DFT results

formula & system & theory & remark & result \\
\hline
the aqueous cleavage of the Ge-H bond of GeH2(SiH3)-H (a cluster model of SiGe) by water & 3 further explicit waters, in pure water, direct path with no adduct & DLPNO-CCSD(T)/CBS//B3LYP-D4 plus ωB97M-V/SMD solvation & this method missed its lab check; the change with temperature is unreliable; ωB97M-V's barriers for Ge and SiGe are far above those from measured etch rates & log10 of the Eyring rate constant per bond (s⁻¹) in pure water at 80 °C -19.6; log10 of the Eyring rate constant per bond (s⁻¹) in pure water at 160 °C -15.1 \\
Ge cluster model GeH(GeH$_3$)(OH)-GeH$_3$ undergoing Ge-Ge oxidation by peroxyacetic acid in water & 3 further explicit waters, etchant at 1 mol/L, multistep oxidation & PBE0-D3(BJ)/SMD//B3LYP-D4 & this method missed its lab check; the change with temperature is unreliable; ωB97M-V's barriers for Ge and SiGe are far above those from measured etch rates & log10 of the per-bond transition state theory rate in s⁻¹ at 80 °C in 1 M etchant -2.4 \\
Si–H bond scission by HCl(aq) in the Si(SiH$_3$)$_3$–H cluster model of Si & 3 further explicit waters, etchant at 1 mol/L, its parts already together, direct path with no adduct & DLPNO-CCSD(T)/CBS//B3LYP-D4 plus ωB97M-V/SMD solvation & this method missed its lab check; the change with temperature is unreliable & log10 of the reaction rate per bond in 1/s from the Eyring equation at 80 °C with the preassociated etchant complex at 1 M -4.1 \\
the aqueous cleavage of the Nb-O bond of NbO(OH)2-ONbO(OH)2 (a cluster model of Nb2O5) by HF & 3 further explicit waters, etchant at 1 mol/L, a path on which the metal first binds the new group & r2SCAN-D4/SMD//B3LYP-D4 & this method missed its lab check; the change with temperature is unreliable; a lower path may exist; the metal has fewer neighbors than in many solids, so may react far more easily than its film; the metal may hold too few waters; ωB97M-V's barriers on metals are below measured ones; forms with a further bridge, which can be much lower, were left out & log10 of the per-bond transition state theory rate in s⁻¹ at 80 °C in 1 M etchant 2.7 \\
HF$_2$⁻-induced Si–N scission of Si(OSiH$_3$)$_3$-NHSiH$_3$ (SiON cluster model) in water & 3 further explicit waters, etchant at 1 mol/L, associative path & PBE0-D3(BJ)/SMD//B3LYP-D4 & this method missed its lab check; the change with temperature is unreliable; ωB97M-V's Si-N barriers are far below those from measured etch rates & log10 of the per-bond transition state theory rate in s⁻¹ at 80 °C in 1 M etchant 3.1 \\
hydrolytic Si–O bond scission in water for the SiH$_3$–OSiH$_3$ cluster model of hydrogen silsesquioxane (HSQ) & 3 further explicit waters, in pure water, associative path & ωB97M-V/C-PCM//B3LYP-D4 & this method missed its lab check; the change with temperature is unreliable & log10 of the Eyring rate constant per bond (s⁻¹) in pure water at 80 °C -2.7; log10 of the Eyring rate constant per bond (s⁻¹) in pure water at 160 °C -1.4 \\
Si–N bond cleavage in Si(OH)$_3$-NHBH$_2$ (a cluster model of SiBN) by H$_3$PO$_4$ in aqueous solution & 3 further explicit waters, etchant at 1 mol/L, direct path with no adduct & LC-ωPBE-D3(BJ)/SMD//B3LYP-D4 & this method missed its lab check; the change with temperature is unreliable; ωB97M-V's Si-N barriers are far below those from measured etch rates & log10 of the per-bond transition state theory rate in s⁻¹ at 80 °C in 1 M etchant -4.0; log10 of the per-bond transition state theory rate in s⁻¹ at 160 °C in 1 M etchant -2.7 \\
silicon oxidation by aqueous H$_2$O$_2$ in the cluster approximation (Si-Si bond of Si(SiH$_3$)F$_2$-SiH$_3$) & 3 further explicit waters, etchant at 1 mol/L, multistep oxidation & ωB97M-V/C-PCM//B3LYP-D4 & this method missed its lab check; the change with temperature is unreliable & log10 of the per-bond transition state theory rate in s⁻¹ at 80 °C in 1 M etchant 0.1 \\
Ge–Si bond cleavage in Ge(SiH$_3$)(OH)$_2$-SiH$_3$ (a cluster model of SiGe) by HF in aqueous solution & 3 further explicit waters, etchant at 1 mol/L, associative path & LC-ωPBE-D3(BJ)/SMD//B3LYP-D4 & this method missed its lab check; the change with temperature is unreliable; ωB97M-V's barriers for Ge and SiGe are far above those from measured etch rates & log10 of the per-bond transition state theory rate in s⁻¹ at 80 °C in 1 M etchant -12.7 \\
aqueous Si-N bond-breaking etch reaction between two HF molecules and the Si(NH$_2$)$_3$-NH$_2$ cluster model of SiN_x & 3 further explicit waters, etchant at 1 mol/L, its parts already together, associative path & PBE0-D3(BJ)/SMD//B3LYP-D4 & this method missed its lab check; the change with temperature is unreliable; ωB97M-V's Si-N barriers are far below those from measured etch rates & log10 of the reaction rate per bond in 1/s from the Eyring equation at 80 °C with the preassociated etchant complex at 1 M 6.8 \\
the aqueous cleavage of the Si-Si bond of Si(OH)F-Si on an edge of a ten-atom cage cut from silicon and capped with H, as on a (100) face (a cluster model of silicon) by OH⁻ & 3 further explicit waters, etchant at 1 mol/L, associative path & r2SCAN-D4/SMD//B3LYP-D4 & this method missed its lab check; the change with temperature is unreliable & log10 of the per-bond transition state theory rate in s⁻¹ at 80 °C in 1 M etchant 3.5 \\
aqueous cleavage of the Si-O bond of Si(OH)2-O in the ring Si(OH)2O(SiH2O)3 (a cluster model of SiO2) by F⁻ & 3 further explicit waters, etchant at 1 mol/L, associative path & LC-ωPBE-D3(BJ)/SMD//B3LYP-D4 & this method missed its lab check; the change with temperature is unreliable & log10 of the per-bond transition state theory rate in s⁻¹ at 80 °C in 1 M etchant 0.8 \\
cleavage of the Si–Ge bond by aqueous F⁻ in the Si(GeH$_3$)$_2$(OH)-GeH$_3$ cluster model of SiGe & 3 further explicit waters, etchant at 1 mol/L, associative path & LC-ωPBE-D3(BJ)/SMD//B3LYP-D4 & this method missed its lab check; the change with temperature is unreliable; ωB97M-V's barriers for Ge and SiGe are far above those from measured etch rates & log10 of the per-bond transition state theory rate in s⁻¹ at 80 °C in 1 M etchant 0.5 \\
Si–N bond cleavage in Si(CH$_3$)(OH)$_2$-NHSiH$_3$ (a cluster model of SiCN) by HF in aqueous solution & 3 further explicit waters, etchant at 1 mol/L, associative path & r2SCAN-D4/SMD//B3LYP-D4 & this method missed its lab check; the change with temperature is unreliable; ωB97M-V's Si-N barriers are far below those from measured etch rates & log10 of the per-bond transition state theory rate in s⁻¹ at 80 °C in 1 M etchant 4.7 \\
cleavage of the Si-N bond in Si(NH$_2$)$_2$F-NHSiH$_3$ (a Si3N4 model cluster) by aqueous F⁻ & 2 further explicit waters, etchant at 1 mol/L, associative path & r2SCAN-D4/SMD//B3LYP-D4 & this method missed its lab check; the change with temperature is unreliable; ωB97M-V's Si-N barriers are far below those from measured etch rates & log10 of the per-bond transition state theory rate in s⁻¹ at 80 °C in 1 M etchant 1.1 \\
acid hydrolysis of the Si–N bond in the SiCN cluster model Si(OH)$_3$-N(CH$_3$)$_2$ by aqueous H$_3$O⁺ & 3 further explicit waters, etchant at 1 mol/L, associative path & LC-ωPBE-D3(BJ)/SMD//B3LYP-D4 & this method missed its lab check; the change with temperature is unreliable; ωB97M-V's Si-N barriers are far below those from measured etch rates & log10 of the per-bond transition state theory rate in s⁻¹ at 80 °C in 1 M etchant 8.4; log10 of the per-bond transition state theory rate in s⁻¹ at 160 °C in 1 M etchant 9.0 \\
Si-Si bond-breaking attack of HF$_2$⁻(aq) on the SiH$_2$F-SiH$_3$ cluster model of silicon & 3 further explicit waters, etchant at 1 mol/L, associative path & PBE0-D3(BJ)/SMD//B3LYP-D4 & this method missed its lab check; the change with temperature is unreliable & log10 of the per-bond transition state theory rate in s⁻¹ at 80 °C in 1 M etchant 1.2 \\
aqueous cleavage of the Si-Si bond of SiH(OH)-SiH2 in the ring SiH(OH)(SiH2)3 (a cluster model of amorphous silicon) by HF2⁻ & 3 further explicit waters, etchant at 1 mol/L, associative path & LC-ωPBE-D3(BJ)/SMD//B3LYP-D4 & this method missed its lab check; the change with temperature is unreliable & log10 of the per-bond transition state theory rate in s⁻¹ at 80 °C in 1 M etchant 3.5 \\
OH⁻-mediated In–As bond scission in the InAs model cluster InCl$_2$(H$_2$O)-AsH$_2$ in water & 3 further explicit waters, etchant at 1 mol/L, hydrolysis & PBE0-D3(BJ)/SMD//B3LYP-D4 & this method missed its lab check; the change with temperature is unreliable; the metal has fewer neighbors than in many solids, so may react far more easily than its film; the metal may hold too few waters; ωB97M-V's barriers on metals are below measured ones & log10 of the per-bond transition state theory rate in s⁻¹ at 80 °C in 1 M etchant -3.7 \\
cleavage of the Si–Sn bond by aqueous F⁻ in the SiH$_2$(OH)-SnH$_3$ cluster model of SiGeSn & 3 further explicit waters, etchant at 1 mol/L, direct path with no adduct & PBE0-D3(BJ)/SMD//B3LYP-D4 & this method missed its lab check; the change with temperature is unreliable; a lower path may exist & log10 of the per-bond transition state theory rate in s⁻¹ at 80 °C in 1 M etchant 3.7 \\
aqueous cleavage of the Si-Si bond of SiH3-SiH3 (a cluster model of silicon) by acid hydrolysis with H3O⁺ & 3 further explicit waters, etchant at 1 mol/L, direct path with no adduct & r2SCAN-D4/SMD//B3LYP-D4 & this method missed its lab check; the change with temperature is unreliable; probably too high, as the hydronium must stay beside the bond & log10 of the per-bond transition state theory rate in s⁻¹ at 80 °C in 1 M etchant -12.3; log10 of the per-bond transition state theory rate in s⁻¹ at 160 °C in 1 M etchant -9.3 \\
aqueous oxidation of the Si-Si bond of Si(SiH3)(NH2)(OH)-SiH3 (a cluster model of silicon with nitrogen) by HO2⁻ & 3 further explicit waters, etchant at 1 mol/L, multistep oxidation & DLPNO-CCSD(T)/CBS//B3LYP-D4 plus ωB97M-V/SMD solvation & this method missed its lab check; the change with temperature is unreliable & log10 of the per-bond transition state theory rate in s⁻¹ at 80 °C in 1 M etchant 7.7 \\
ethylenediamine-promoted Si–O bond hydrolysis of the SiO$_2$ cluster model Si(OSiH$_3$)F$_2$-OSiH$_3$ in water & 3 further explicit waters, etchant at 1 mol/L, associative path & ωB97M-V/C-PCM//B3LYP-D4 & this method missed its lab check; the change with temperature is unreliable & log10 of the per-bond transition state theory rate in s⁻¹ at 80 °C in 1 M etchant 5.0 \\
Si–O bond cleavage in SiH$_2$(OSiH$_3$)–OSiH$_3$ (hydrogen silsesquioxane cluster model) by HF with H$_3$O⁺ in aqueous solution & 3 further explicit waters, etchant at 1 mol/L, its parts already together, associative path & LC-ωPBE-D3(BJ)/SMD//B3LYP-D4 & this method missed its lab check; the change with temperature is unreliable & log10 of the reaction rate per bond in 1/s from the Eyring equation at 80 °C with the preassociated etchant complex at 1 M 1.4 \\